PbTe (Pm-3m): theory against experiment

Bulk modulus
- calculated, r2SCAN+rVV10: 46.5 GPa
- measured: 38.1 GPa (8-coordinate, high-pressure phase)